Simulation summary

| crystal | space group | theory | result |
|---|---|---|---|
| cubic Ga8P7N | Fm-3m, no. 225 | DFT (PBE) | ρ 5.031 g cm⁻³; average nearest-neighbor distance ⟨dNN⟩ 2.462 Å; lattice parameter a 10.14 Å; mean bond length at the N site for 6-fold coordination 2.341 Å; mean bond length at the P site for 6-fold coordination 2.566 Å |
| PdPtPb8 | C222 | DFT (PBEsol) | ρ 12.08 g cm⁻³; average nearest-neighbor distance ⟨dNN⟩ 2.873 Å; lattice parameter a 6.677 Å; cell parameter along the b axis 12.12 Å; c 6.657 Å; mean bond length at the Pt site for 8-fold coordination 2.886 Å |